{"compound": "RuTiSr2O6", "space_group": "P4/mmm", "system": "+2.4% biaxial strain in the (100) plane", "method": "PET-OMat-S (machine-learned potential)", "atomic volume [Å^3/atom]": 12.7}
{"compound": "gamma′-AlCu3", "method": "SevenNet-0 (machine-learned potential)", "atomic volume [Å^3/atom]": 12.4}
{"compound": "AlGaSb2", "space_group": "P3m1", "system": "+1.5% uniaxial strain along [1-100]", "method": "PET-OMat-S+D3(BJ) (machine-learned potential)", "atomic volume [Å^3/atom]": 29.2}
{"compound": "SnMgAs2", "space_group": "P3m1", "method": "PBEsol", "atomic volume [Å^3/atom]": 27.6}